At the GFN1-xTB (tight binding) level, rhombohedral B6N5P [R3] ((0001)-plane biaxial strain: -3.6%) shows a hole mass (harmonic mean over directions) of 0.991 m_e, an energy relative to the unstrained cell of 51.62 meV/atom and a mean in-plane stress, positive in tension of -35.94 GPa.